First-principles data

Compound	System	Method	Remark	Bond length F-Hf [Å]
fluorinated monoclinic HfO2(-111), with 18.3 F per nm²	surface F atom (bonded to Hf; 0.5 Å below the adsorbate-free surface's top heavy atom) beside intact adsorbed H2O, coverage 0.76 per nm²	r²SCAN+rVV10	the surface is metastable, as it has a lower form; a bond of the surface opens	1.92